First-principles data

At the HSE level, monoclinic SrSbS2F (P2_1/m, no. 11) shows a computed minimum direct band gap of 0.78 eV.